| Crystal | System | Theory | Remark | Result |
|---|---|---|---|---|
| Si0.5Ge0.5(100)-(2×1), with one H on each dimer atom | etch step (*Ge)2(*SiH)Ge• + F2(g) → (*Ge)2(*SiH)GeF + F(g) (the dangling bond taking F from F2), 1.22 nm² cell | r2SCAN+rVV10 | its k-points omit Γ, so the gap may be too wide; one random arrangement of the alloy | energy of the highest occupied state of the initial slab, referenced to vacuum -4.99 eV; slab LUMO energy vs. vacuum before the reaction step -4.10 eV |
| α-cristobalite SiO2(101) with 4.9 single silanols per nm² | reaction Ge-O-H* + InMe3 → Ge-O-InMe2* + CH4 (next cycle's ligand exchange; following O-H* + GeCl4 → O-GeCl3* + HCl and then O-GeCl3* + H2O → O-GeCl2(OH)* + HCl and then O-GeCl2(OH)* + H2O → O-GeCl(OH)2* + HCl and then O-GeCl(OH)2* + H2O → O-Ge(OH)3* + HCl; the grafted Ge is bonded to one O of the surface), 1.63 nm² cell | r2SCAN+rVV10 | - | E_HOMO − E_vac of the slab after the reaction step with any gaseous product removed -6.76 eV; slab LUMO energy relative to vacuum after the reaction step (any gaseous product removed) -1.88 eV; net change over the step in the simulation cell's out-of-plane dipole (positive outwards, initial surface to final surface, any gas-phase product removed) -0.23 e Å |